## orthorhombic Hf2CSi [Pmm2]
PET-MAD-S 1.6 (machine-learned potential) results
remark: without LO-TO splitting
ω_max(Γ): 422 cm^-1

## rhombohedral perovskite lanthanum aluminate, at p = 3 GPa
PBEsol results
remark: without LO-TO splitting
ω_max(Γ): 773 cm^-1

## LiPd2Cu [Fm-3m], on the lattice of LiPd2Ge
PET-OMAD-S (machine-learned potential) results
remark: without LO-TO splitting
ω_max(Γ): 370 cm^-1

## trigonal Y2GaAl3N6 [P3m1]
PET-OMAD-S+D3(BJ) (machine-learned potential) results
remark: without LO-TO splitting
ω_max(Γ): 716 cm^-1